Simulation summary

near-interface Ge dangling bond (back bonds: 2 Ge, 1 O) in GeO₂ on Ge(001), 0.9 Å into the Ge from interface 1, total charge 0, reaction: among the atoms of Ge-Cl + H2O, a step that breaks Ge-Cl and O-H and forms Ge-O, Ge-Cl, Ge-O and O-H
functional: HISS
remark: one path at one site in one model; may include a change elsewhere in the stack; not checked against measurements
reaction energy, ΔE: 0.02 eV